The reaction Si-O + NH3 → Si-NH2 + H-O of one molecule with one Si-O bond in amorphous SiOCN network in which 11% of the atoms are hydrogen (simulation cell Si₄₀O₄₀N₁₈C₁₀H₁₄) (at one 1.63 Å bond picked as typical, with the attacked Si bonded to 1 O, 2 N and 1 C, and the leaving O to 2 Si at an angle of 114° to the bond, before the molecule comes) was studied in r2SCAN+rVV10 (remark: the glass is a bond-switching model), where its QTAIM charge of the attacked Si center equals 3.05 e and its Bader effective charge of the departing O atom equals -1.63 e.
Within rev-vdW-DF2, CH₃CH(CH₃)CH₃(ads) on RuAl(100) with Al termination is found to have a d_C–C of the adsorbed species of 1.53 angstrom.
One impact of a neutral 50 eV Ar atom on fluorinated m-HfO₂(-111) (18.3 F/nm²) (incident along the normal, on a line that passes 1.14 Å from F 1.0 Å above the top and 1.30 Å from Hf 0.5 Å below the top, slab at 0 K) was studied in r2SCAN molecular dynamics (remark: not checked against measurements; one trajectory, not a mean), where its relaxed depth of the Ar that stays (below the host's highest atom, negative above it) equals 1.5 Å, its distance from the Ar that stays to the nearest O atom (after relaxing) equals 2.51 Å, its number of the slab's bonds left broken (between the atoms that remain, after relaxing) equals 4 and its number of new bonds in the slab (between the atoms that remain, after relaxing) equals 3.
gaseous GaMe2Br (name: bromodimethylgallium) was studied in ωB97M-V//ωB97X-D3(BJ), where its energy change of the cation on relaxation from the neutral geometry equals -0.44 eV.
the splitting of a free SnO₂ molecule into neutral SnO and O fragments was studied in PBE0-D3(BJ)//ωB97X-D3(BJ) (remark: not checked against measurements), where its BDE(0 K) equals 2.36 eV.
B_{Si}–Siᵢ in Si-I (charge 0, spin 1/2, about Cs symmetry, nucleus: Si with 4 Si at 2.34 to 2.35 Å, 3.48 Å from the atom with the most spin, mean of 2 alike) was studied in DD-PBE0 on HSE06 geometries (remark: this charge is never the stable one), where its Voronoi spin population of the atom equals 0.032 electrons.
Within transition-state theory on rev-vdW-DF2//r2SCAN+rVV10, the reaction O-H* + Mo(PhEt)2 → O-Mo(PhEt)(PhEt·H)* (Mo(PhEt)2 = bis(ethylbenzene)molybdenum) at a full inhibitor layer of acetylacetone (enol) (bound by Hacac + OH* → C5H7O2* + H2O; 3.6 per nm²) on amorphous Al₂O₃ with 7.2 OH/nm² (A = 1.11 nm², P = 10 Pa) (remark: not checked against measurements; a higher saddle may lie on the way; crowded by its periodic images; one patch of a glass that a learned potential made; the slab has a lower form; with estimated vibrations) is found to have a log10 of the rate constant from the adsorbed state in s⁻¹ at 250 °C of -33.7.
adsorbed cyclo[C(CH₂CH₃)(SiCl₃)CHCHCHCH] on the Ru/Si-terminated CsCl-type RuSi(110) surface was studied in rev-vdW-DF2 (remark: this method missed its lab check), where its ΔE_ads (negative for stable adsorption) equals -1.00 eV and its formation energy relative to CH₄(g), SiH₄(g), HCl(g) and H₂(g) equals 3.65 eV.
interstitial H in amorphous InGaZnO4 of low density (5.24 g/cm³) (168-atom sample no. 2) was studied in HSE06 (relaxed in HSE06) + transition-state theory with r2SCAN prefactors (remark: a learned potential made the glass; the activation energy is too high, to judge by measurements), where its activation energy for defect diffusion (charge +1, 100–400 °C) equals 1.00 eV and its base-10 logarithm of the diffusivity prefactor D0 in cm²/s in the +1 charge state, 100–400 °C equals -2.5.
Within a collision-limit estimate on ωB97M-V//PBE0-D3(BJ), the gas-phase reaction Al(OH)2 → Al(OH) + OH (remark: not checked against measurements) is found to have an upper limit of log10 k∞ (k∞ in s⁻¹) at 200 °C of -17.2, an upper limit of log10 k∞ (k∞ in s⁻¹) at 300 °C of -11.3 and an upper limit of log10 k∞ (k∞ in s⁻¹) at 400 °C of -7.1.
The reaction Si-Si + HF → Si-F + H-Si of one molecule with one Si-Si bond in amorphous SiO_x (x = 1.75) in a supercell of composition Si₄₀O₇₀ (at one 2.29 Å bond picked for a low transition state, with the attacked Si bonded to 3 O and 1 Si, and the leaving Si to 3 O and 1 Si at angles of 100°, 109° and 120° to the bond, with the molecule beside it, before it reacts) was studied in r2SCAN+rVV10 (remark: the glass is a bond-switching model), where its distance between the attacked and leaving Si atoms equals 2.29 angstrom, its Si···F separation of the attacked centre and the guest molecule's F equals 2.53 angstrom, its r(F_mol···H_transferred) equals 0.96 angstrom and its internuclear distance r from the migrating H to the leaving-group Si equals 2.44 angstrom.
Within ωB97M-V//ωB97X-D3(BJ), the gas-phase dissociation Mo(MeCp)(CO)2(NO)⁻ → Mo(MeCp)(CO)2⁻ + NO (remark: not checked against measurements) is found to have an energy change on dissociation at 0 K of 2.47 eV.
W on Y's site in YAG (Y3Al5O12) (Ia-3d) was studied in DD-RSH-CAM (remark: spin-orbit coupling matters here, and is left out; less sure for a partly filled d or f shell; the host's gap may be too wide), where its (3+/2+) CTL above the VBM equals 2.33 eV, its (3+/2+) CTL below the CBM equals 5.76 eV, its (2+/+) CTL above the VBM equals 3.87 eV, its (2+/+) CTL below the CBM equals 4.22 eV, its (+/0) CTL above the VBM equals 5.82 eV and its (+/0) CTL below the CBM equals 2.27 eV.
One He atom in amorphous-phase SiO₂ (static, min.-energy site, 1 cell, d(center–nearest atom) = 3.07 Å in pristine glass, min. contact d(He···O) = 3.07 Å) was studied in r2SCAN+rVV10 (remark: a learned potential made the glass), where its highest harmonic eigenfrequency of the guest with the glass immobilised equals 90 cm-1.
Within optB88-vdW on rev-vdW-DF2 geometries, an ordered monolayer of the phosphonic acid C10H6F17O3P (R-PO(OH)2 → RPO3* + H2, R = 1H,1H,2H,2H-perfluorodecyl) on bare Cu(111) surface (remark: this kind of calculation missed its lab check) is found to have a surface coverage that minimizes the energy per molecule (out of 2.6, 3.04 and 3.64) of 3.64 molecules/nm².
hexagonal Si₂Ta (P6₂22, #180) (0.2 atomic percent excess tantalum) was studied in r2SCAN + dilute-defect thermodynamics (remark: this method missed its lab check on diffusion in compounds), where its apparent activation energy for diffusion parallel to c by the Si vacancy mechanism at 300 °C, formation and migration energies combined equals 1.92 eV, its Ea = E_f + Em for diffusion along [001] mediated by Ta antisite-vacancy pairs at 300 °C, effective value equals 1.68 eV and its Q_eff (Si interstitial, ∥ c, 300 °C), formation plus migration equals 5.65 eV.
MoO2Cl2 adsorbed on a full inhibitor layer of butanal (bound by butanal → C4H7O* + ½ H2; 5.9 per nm²) on bare Mo(110) (1.54 nm² cell, gas at 10 Pa) was studied in transition-state theory on r2SCAN+rVV10 (remark: not checked against measurements; it binds more strongly between the inhibitors; the adsorbed precursor is ionized, so this holds only at about one per cell; with estimated vibrations), where its base-10 logarithm of the equilibrium fractional coverage of the intact adsorbate at 400 °C, without reactions equals -7.9.
Within LDA, rutile TiO2 with 2 Al for Ti and 1 O vacancy in 16 formula units (lowest arrangement found, (110) film clamped to the lattice of SnO2, space group P1, the ideal rutile cell's axes a ≤ b) (remark: not checked against measurements; the rutile cell can't hold a distortion that may lower it; for one orientation of the dopants; the cell is polar, so this may be a frozen ferroelectric's response; undoped rutile TiO2 comes out much too soft; includes local shifts around the defects) is found to have a P_ion (formal charges) of 6.6 μC/cm².
An O atom (bonded to 2 Ga and 2 Zn; 3.71 Å from the defect) at an O vacancy (charge +2; the missing O was bonded to 4 Zn; nearest metals Zn at 2.2 Å, Zn at 2.6 Å, Zn at 3.0 Å, Ga at 3.1 Å and Zn at 3.2 Å) in amorphous gallium zinc oxide with an atomic Ga:Zn ratio of 1:2 was studied in HSE06 on r2SCAN geometries (remark: such values missed their lab check; a learned potential made the glass), where its ¹⁷O quadrupolar coupling constant C_Q equals 2.17 MHz.
Within scalar-relativistic r2SCAN, the isolated neutral Mn–Fe diatomic system (unrestricted formalism, lowest electronic state obtained) is found to have a Nα − Nβ at R = 1.3 Å of 3, a Nα − Nβ at R = 1.4 Å of 3, a Nα − Nβ at R = 1.5 Å of 3, a Nα − Nβ at R = 2 Å of 9 and a Nα − Nβ at R = 2.2 Å of 9.
Hf₀.₅Zr₀.₅O₂ with the monoclinic P21/c structure, Ca acceptors on 3.12% of the cation sublattice, O-site vacancies (1.56%) providing charge compensation (epitaxially strained to the (001) plane of the polar phase at +2% biaxial strain, in its own lowest-energy orientation, single Zr₁₆Hf₁₅CaO₆₃ SQS) was studied in PBEsol (remark: not checked against measurements), where its energy relative to the polar o-phase (Pca2_1) film equals -79.6 meV per formula unit.
Within CCSD(T)//ωB97X-D3(BJ), the gas-phase dissociative electron attachment e⁻ + GaH2(OtBu) → GaH2 + OtBu⁻ (remark: not checked against measurements) is found to have a 0 K thermochemical threshold energy of 2.34 eV.
The point defect Ru_{Rh} in cubic Rh (Fm-3m, #225) was studied in r2SCAN + defect scattering theory, where its dρ_0/dc (c → 0) equals 0.478 μΩ cm per at.%.
The point defect Mnᵢ in 2H-AlN (charge state +1) was studied in HSE06, where its on-site IFC of Mn (softest axis) equals 19.4 eV/Å², its Mn self-force constant in the principal direction of intermediate stiffness equals 32.3 eV/Å² and its on-site spring constant k_max of manganese in the direction of greatest stiffness equals 32.3 eV/Å².